Simulation summary

Formula & System & Method & Remark & Result \\
\hline
Ga-Zn-O in the amorphous phase (Ga:Zn at. ratio 5:1) & O atom (bonded to 3 Ga; 3.85 Å from the defect) at interstitial H (charge +1; as a hydroxyl; nearest metals Ga at 2.4 Å, Zn at 2.6 Å, Ga at 2.6 Å, Zn at 3.1 Å and Ga at 3.1 Å) & LAK on r2SCAN geometries & such values missed their lab check; a learned potential made the glass; includes a lasting rearrangement of the glass & quadrupole coupling C_Q of ¹⁷O 4.87 MHz \\
amorphous InGaZnO4 of low density (5.53 g/cm³) & O atom (bonded to 3 In and 1 Zn; 3.21 Å from the defect) at an O vacancy with one H 3.2 Å away (charge -1; as H on metal; the missing O was bonded to 3 In and 1 Ga; the metals nearest to the vacant site are Zn at 1.4 Å, In at 1.8 Å, In at 2.3 Å, Ga at 3.0 Å and Ga at 3.5 Å) & r²SCAN & such values missed their lab check; a learned potential made the glass; metals trap two of the electrons, and in HSE06 such forms are almost never as stable as charge +1; includes a lasting rearrangement of the glass & quadrupole coupling C_Q of ¹⁷O -1.77 MHz; field-gradient asymmetry η 0.31 \\
In-Ga-O in the amorphous phase (In:Ga at. ratio 2:1) & O atom (bonded to 4 In; to 4 In and 1 Ga without the defect; 2.60 Å from the defect) at an O vacancy with one H 4.1 Å away (charge -1; as H on metal; the missing O was bonded to 1 In and 2 Ga; the metals nearest to the vacant site are In at 1.6 Å, In at 1.6 Å, In at 2.9 Å, In at 3.2 Å and Ga at 3.5 Å) & HSE06 on r2SCAN geometries & such values missed their lab check; a learned potential made the glass; metals trap two of the electrons, and in HSE06 such forms are almost never as stable as charge +1 & quadrupole coupling C_Q of ¹⁷O 2.21 MHz \\
amorphous InGaZnO_x (In/Ga/Zn molar ratio 1/3/2) & O atom (bonded to 2 Ga and 1 Zn at 1.84 to 1.98 Å), defect-free quenched configuration #6 & LAK on r2SCAN geometries & such values missed their lab check; a learned potential made the glass & quadrupole coupling C_Q of ¹⁷O 4.25 MHz \\
amorphous InGaZnO_x (In/Ga/Zn molar ratio 1/4/1) & O atom (bonded to 1 In and 2 Ga; 2.87 Å from the defect) at interstitial H (charge +1; as a hydroxyl; nearest metals Ga at 2.4 Å, In at 2.8 Å, Ga at 2.8 Å, Ga at 3.0 Å and In at 3.1 Å) & LAK on r2SCAN geometries & such values missed their lab check; a learned potential made the glass & quadrupole coupling C_Q of ¹⁷O 5.06 MHz \\
amorphous InGaZnO_x (In/Ga/Zn molar ratio 3/2/1) & O atom (bonded to 2 In and 2 Ga at 1.90 to 2.43 Å), defect-free quenched configuration #4 & LAK on r2SCAN geometries & such values missed their lab check; a learned potential made the glass & quadrupole coupling C_Q of ¹⁷O 3.45 MHz \\
amorphous InGaZnO_x (In/Ga/Zn molar ratio 2/3/1) & O atom (bonded to 1 In and 2 Ga; 2.32 Å from the defect) at an O vacancy holding one H (charge -1; as H on metal; the missing O was bonded to 1 In, 2 Ga and 1 Zn; nearest metals Zn at 1.6 Å, Ga at 2.0 Å, Ga at 2.1 Å, In at 2.5 Å and Ga at 2.9 Å) & LAK on r2SCAN geometries & such values missed their lab check; a learned potential made the glass; it may ionize in a larger cell; metals trap two of the electrons, and in HSE06 such forms are almost never as stable as charge +1 & quadrupole coupling C_Q of ¹⁷O 5.88 MHz \\
amorphous In$_{2}$O$_{3}$ & O atom (bonded to 3 In at 2.04 to 2.11 Å) (the lower in coupling of 2 such), defect-free quenched configuration #7 & LAK on r2SCAN geometries & such values missed their lab check; a learned potential made the glass & quadrupole coupling C_Q of ¹⁷O 4.60 MHz \\
In-Zn-O in the amorphous phase (In:Zn at. ratio 1:3) & O atom (bonded to 2 In and 2 Zn; 2.60 Å from the defect) at an O vacancy holding one H (charge -1; as H on metal; the missing O was bonded to 2 In and 1 Zn; nearest metals Zn at 1.9 Å, In at 2.1 Å, In at 2.2 Å, Zn at 2.6 Å and Zn at 2.9 Å) & r²SCAN & such values missed their lab check; a learned potential made the glass; it may ionize in a larger cell; metals trap two of the electrons, and in HSE06 such forms are almost never as stable as charge +1 & quadrupole coupling C_Q of ¹⁷O 1.56 MHz; field-gradient asymmetry η 0.78 \\
Ga-Zn-O in the amorphous phase (Ga:Zn at. ratio 1:5) & O atom (bonded to 4 Zn at 1.94 to 2.16 Å), defect-free quenched configuration #6 & r2SCAN with semicore states & such values missed their lab check; a learned potential made the glass & quadrupole coupling C_Q of ¹⁷O 3.60 MHz \\
amorphous In-Ga-Zn oxide (In:Ga:Zn = 1:2:1) & O atom (bonded to 3 In and 1 Ga at 1.97 to 2.27 Å), defect-free, quenched sample 8 & LAK on r2SCAN geometries & such values missed their lab check; a learned potential made the glass & quadrupole coupling C_Q of ¹⁷O -2.20 MHz \\
In-Ga-O in the amorphous phase (In:Ga at. ratio 1:2) & O atom (bonded to 1 In and 2 Ga at 1.83 to 2.09 Å) (the lower in coupling of 2 such), defect-free quenched configuration #5 & r2SCAN with semicore states & such values missed their lab check; a learned potential made the glass; the sign means little, as η is near 1 & quadrupole coupling C_Q of ¹⁷O -4.87 MHz \\
In-Zn-O in the amorphous phase (In:Zn at. ratio 5:1) & O atom (bonded to 4 In; 3.11 Å from the defect) at interstitial H (charge +1; as a hydroxyl; nearest metals In at 2.6 Å, In at 2.6 Å, In at 2.6 Å, In at 2.8 Å and Zn at 2.8 Å) & r²SCAN & such values missed their lab check; a learned potential made the glass; includes a lasting rearrangement of the glass & quadrupole coupling C_Q of ¹⁷O 2.84 MHz; field-gradient asymmetry η 0.20 \\
In-Ga-O in the amorphous phase (In:Ga at. ratio 1:5) & O atom (bonded to 3 Ga; 3.07 Å from the defect) at an O vacancy holding one H (charge -1; as H on metal; the missing O was bonded to 3 Ga; nearest metals Ga at 1.6 Å, Ga at 1.8 Å, Ga at 2.5 Å, Ga at 3.4 Å and Ga at 3.6 Å) & r²SCAN & such values missed their lab check; a learned potential made the glass; metals trap two of the electrons, and in HSE06 such forms are almost never as stable as charge +1 & quadrupole coupling C_Q of ¹⁷O 4.96 MHz; field-gradient asymmetry η 0.13 \\
amorphous In-Ga-Zn oxide (In:Ga:Zn = 5:1:6) & O atom (bonded to 4 Zn at 1.96 to 2.04 Å), defect-free, quenched sample 6 & r2SCAN with semicore states & such values missed their lab check; a learned potential made the glass & quadrupole coupling C_Q of ¹⁷O -2.46 MHz \\
amorphous InGaZnO_x (In/Ga/Zn molar ratio 2/1/3) & O atom (bonded to 2 In and 2 Zn at 1.97 to 2.23 Å), defect-free quenched configuration #5 & r2SCAN with semicore states & such values missed their lab check; a learned potential made the glass; the sign means little, as η is near 1 & quadrupole coupling C_Q of ¹⁷O -1.07 MHz \\